DFT results

1. zinc-blende AlAs in F-43m, +0.75% uniaxial strain along [111]: GGA-PBEsol unit-cell parameter a 5.688 Å, D$_{calc}$ 3.679 g/cc, avg. NN distance r$_{NN}$ 2.461 Å, minimum distance from Al to its nearest neighbors 2.461 Å, longest Al–X distance (X = first-shell neighbor) 2.469 Å, mean strain normal to the load axis -0.157 %; vs lab value: unstrained AlAs (F-43m): a = 5.66 Å (298 K); unstrained AlAs (cubic, F-43m): density 3.76 g/cm³ (300 K)